LAK on r2SCAN geometries run on low-density non-crystalline InGaZnO4 (mass density 5.24 g/cm³), O atom (bonded to 1 Ga and 2 Zn; 3.52 Å from the defect) at interstitial H (charge +1; as a hydroxyl; nearest metals Zn at 2.5 Å, In at 2.7 Å, Ga at 3.2 Å, Ga at 3.4 Å and Zn at 3.5 Å) (remark: such values missed their lab check; a learned potential made the glass) finished: ¹⁷O QCC (C_Q) = 4.98 MHz